Computed values

formula, symmetry, system, method, remark, result
TaSi2C3, Cmc2_1, -, r2SCAN, -, lattice constant a 9.880 Å; lattice constant b 5.654 Å; lattice constant c 4.859 Å; density 6.684 g/cm³; mean distance to the nearest neighbour 1.904 Å; shortest distance between two atoms 1.854 Å
Mg3Pt2Sn2, P6_3/mmc, "Ag-on-Mg substitution (11-fold site), 1 out of 18", HSEsol, -, density of states within about 0.4 eV of the Fermi level 0.261 states/eV per atom
ordered BeSn0.5Si0.5P2, I-4, "(100) slab, thickness t = 13.1 Å", SCAN+rVV10, doubtful: it includes the strain energy of another functional's geometry, surface energy 1.35 J/m²
La3Sc2Ge3, P6_3/mcm, "neutral N interstitial defect, 32-atom supercell", rev-vdW-DF2, -, density of states within about 0.4 eV of the Fermi level 0.920 states/eV per atom
Cr2Fe5, I4/mmm, "(101) slab, thickness t = 8.4 Å", v2-sregTM, doubtful, density of states within about 0.2 eV of the Fermi level 0.929 states/eV per atom; spin polarisation near the Fermi level -12.47 %; largest spin moment on one atom 3.224 μB
Nb4VC2N3, Amm2, -, HSE06, -, density of states within about 0.4 eV of the Fermi level 0.402 states/eV per atom
Ba5LaO6, C2/m, "neutral He interstitial defect, 36-atom simulation cell, with respect to the elemental phases", BEEF-vdW, doubtful: it includes the strain energy of another functional's geometry, formation energy 1.19 eV
Nb2RuTe4, -, "thin film exposing the (110) face, slab thickness of about 11 Å, surface indexed in the ordered cell", HSE06, -, theoretical band gap 0.00 eV
Ba2Au3Si, Pmm2, "neutral Si-on-Au antisite (next to 3 Au), 24-atom cell", HSE06, -, density of states within about 0.4 eV of the Fermi level 0.418 states/eV per atom
Hf7CrZn4N4, Cm, -, HSE06, -, net magnetic moment 0.11 μB per atom
ZrRhCuIn, F-43m, "(110) surface, 6.8 Å film", HSE06, -, theoretical band gap 0.00 eV
Sc2Ga2AlN5, R3m, -, r2SCAN, -, theoretical widest gap near the Fermi level 1.780 eV; theoretical gap between filled and empty levels 1.780 eV
Mg5Zn, P-6m2, -, HSE06, -, density of states within about 0.2 eV of the Fermi level 0.331 states/eV per atom
Sn3Sb2As, I4/mmm, "(001) slab, thickness t = 17.9 Å", HSE06, doubtful, work function 4.33 eV
PbCdI4, C2/m, "ultrathin sheet, 1-layer", SCAN+rVV10, -, electron affinity 3.78 eV
purple gold (AuAl2), -, "(311) slab, thickness t = 5.4 Å", r2SCAN, -, surface energy 1.55 J/m²
K2ZrTaO6, Fm-3m, "neutral missing Zr atom, 40-atom simulation cell, with respect to the elemental phases", SOGGA, doubtful: it includes the strain energy of another functional's geometry, formation energy 17.64 eV
Y8ZnAl2, C2/m, "(010) slab, thickness t = 7.6 Å", PBEsol, -, surface energy 1.15 J/m²
BaNi3P2, C2/m, "(100) slab, thickness t = 13.2 Å", PBEsol, -, density of states within about 0.2 eV of the Fermi level 0.697 states/eV per atom
Pd2NiTe6, P-31m, -, AM05, -, density of states within about 0.4 eV of the Fermi level 0.492 states/eV per atom
BaAg2Al, R-3m, "(10-10) slab, thickness t = 7.9 Å", HISS+SOC, -, work function 3.48 eV
In2S3, Fddd, "(010) slab, thickness t = 10.7 Å", PET-OMAD-S (machine-learned potential), -, surface energy 0.32 J/m²
PdCu4, C2/m, "(010) surface, 5.5 Å film", LDA, doubtful, density of states within about 0.2 eV of the Fermi level 0.418 states/eV per atom
Ra2MgSb2, Ibam, "neutral Sb interstitial, 30-atom cell", LDA, "doubtful: the moment doesn't fit the electron count, so bands are partly filled on this k-mesh", net spin moment of the cell 0.668 μB; largest spin moment on one atom 0.103 μB
Pt5Zn3, Cmmm, -, PBEsol, -, formation energy -0.44 eV per atom
CoAlGe, P4/nmm, "(100) slab, thickness t = 5.8 Å", optB86b-vdW, -, work function 4.88 eV
Sr2MgGa3Al4, C222, "Li-on-Ga substitution (5-fold site), 1 out of 9", r2SCAN+D3(BJ), -, substitution energy 0.96 eV
In5N2P2Sb, I-4m2, -, PBEsol, -, density of states within about 0.4 eV of the Fermi level 0.217 states/eV per atom
LaCo2AsN, Cmcm, "(100) slab, thickness t = 5.6 Å", r2SCAN, -, work function 3.72 eV
Gd2ZrO5, Cmcm, -, rigid-ion Morse (force field), -, bulk modulus 118 GPa
Pb3Zr2TiO9, Amm2, -, r2SCAN, -, lattice constant a 12.08 Å; lattice constant b 5.838 Å; lattice constant c 6.005 Å
ordered GaP0.75As0.25, P222_1, "Ge-on-As substitution, 1 out of 4", MACE-MPA-0 (machine-learned potential), -, substitution energy 0.92 eV